| Compound | Space group | Functional | Remark | Mixing energy relative to SnGeS2Se2 and SnSiS2Se2 in the Cm structure [meV per atom] |
|---|---|---|---|---|
| Sn2SiGeS4Se4 | P1 | SCAN | doubtful: it includes the strain energy of another functional's geometry | -0.274 |